Calculated properties

- C₁₀H₈Br₂Cl₂N₂Pd (space group P1̄), at 1 gigapascals: DFT (LDA) (remark: doubtful) orientationally averaged effective hole mass (harmonic average) 3.408 mₑ
- C₆H₈N₂O₂Se (space group P2₁/c): rVV10 volume 10 Å³ per atom
- C3H20N4O10 (space group Fmm2), at 3 GPa: r2SCAN+D3(BJ) maximum distance from O to its first-shell neighbors 1.285 Å, dilatation ΔV/V -8.075 %
- Bi1 Li3 O4 (space group P2/c): DFT-r2SCAN effective mass of electrons 0.55 mₑ
- Au3 Ta1 (space group Pmmn): DFT-r2SCAN bulk modulus K 194 GPa
- NaYIn2I6 (space group R3): SevenNet-l3i5 (machine-learned potential) modulus of rigidity (Hill average) 3.24 GPa, VRH-averaged elastic modulus E 8.56 GPa, C11 13.16 GPa, C12 7.43 GPa, C13 5.11 GPa, C33 10.59 GPa
- Mn1 Ni1 Sb2 (space group P3̄m1): r2SCAN+SOC (remark: not the ground state) magnetic moment per atom 1.0 μB/atom
- As1 F1 O1 (space group Cc), at 8 gigapascals: HSE06+D3 maximum distance from F to its first-shell neighbors 1.799 Å, dilatation ΔV/V -26.03 %